Simulation summary

formula  symmetry  theory  density of states within about 0.2 eV of the Fermi energy [states/eV per atom]
SrGaN  P4/nmm  vdW-DF3-opt2  0.169
monoclinic VMoSb₄ (vanadium molybdenum antimonide)  Cm, No. 8  DFT (LDA)  0.582